Calculated properties

Ba7Nb4MoO20 [P3m1] was studied in HSE, where its theoretical band gap equals 4.0 eV.
Within r²SCAN, Ag2MgGeS4 [Pc] is found to have a theoretical band gap of 1.9 eV.